| Formula | Symmetry | Case | Functional | Energy of formation [eV] |
|---|---|---|---|---|
| ordered Mg₀.₇₅Hg₀.₂₅S₀.₇₅Se₀.₂₅ | #6 | neutral missing Hg atom, 32-atom supercell, referenced to the pure elements | DFT (PBEsol) | 2.24 |